First-principles data

2H-AlN, Mg incorporated on the Al sublattice complexed with Ti incorporated on the Al sublattice, charge -1, spin 1/2, about Cs symmetry, nucleus: N with 2 Al at 1.84 Å, 1 Ti at 1.90 Å and 1 Mg at 2.07 Å, 1.9 Å from the atom with the most spin | DD-PBE0 on HSE06 geometries | isotropic hyperfine parameter A_iso of ¹⁴N: -3.54 MHz | axial part b of the ¹⁴N hyperfine interaction (A∥ = a_iso + 2b): -0.47 MHz | CQ(¹⁴N): -0.80 MHz | Voronoi atomic spin population ρ: -0.008 electrons
β-Si3N4, Rh incorporated on the Si sublattice, charge -2, spin 3/2, about Cs symmetry, nucleus: N with 2 Si at 1.64 Å and 1 Rh at 2.04 Å, 2.04 Å from the atom with the most spin, mean of 2 alike | HSE06 hybrid DFT | isotropic hyperfine parameter A_iso of ¹⁴N: 5.85 MHz | axial part b of the ¹⁴N hyperfine interaction (A∥ = a_iso + 2b): 1.38 MHz | CQ(¹⁴N): -1.44 MHz | ηQ: 0.16 | Voronoi atomic spin population ρ: 0.133 electrons | site-projected net spin of s character (PAW sphere): 0.007 electrons
wurtzite GaN (P63mc, no. 186), B incorporated on the Ga sublattice complexed with Fe incorporated on the Ga sublattice, charge 0, spin 5/2, about C1 symmetry, nucleus: N with 3 Ga at 1.95 Å and 1 Fe at 1.96 Å, 1.96 Å from the atom with the most spin | HSE06 hybrid DFT | isotropic hyperfine parameter A_iso of ¹⁴N: 5.27 MHz | axial part b of the ¹⁴N hyperfine interaction (A∥ = a_iso + 2b): 1.02 MHz | CQ(¹⁴N): -0.78 MHz | ηQ: 0.11 | Voronoi atomic spin population ρ: 0.172 electrons | site-projected net spin of s character (PAW sphere): 0.010 electrons
h-BN (P63/mmc, no. 194), N antisite on the B site, at the measured lattice, charge +1, spin 1/2, about D3h symmetry, nucleus: N with 3 B at 1.42 to 1.46 Å, 2.89 Å from the atom with the most spin, mean of 3 alike | r²SCAN on HSE06 geometries (remark: in a test radical the isotropic part was over 25% off the all-electron value) | isotropic hyperfine parameter A_iso of ¹⁴N: 1.70 MHz | axial part b of the ¹⁴N hyperfine interaction (A∥ = a_iso + 2b): 1.39 MHz